Simulation summary

Compound  Symmetry  Theory  Heat of formation [eV per atom]  experimental value
Sr2MnTiO6  P4/mmm  r2SCAN+U  -2.99  -
LaNiPd  P6̄m2  r2SCAN meta-GGA  -0.51  -
BaMg₂Sb₂  Pnma  r2SCAN+rVV10  -0.92  -
aurostibite (gold diantimonide)  -  r2SCAN meta-GGA  -0.06  formation enthalpy = -4.65 kcal/mol (298 K)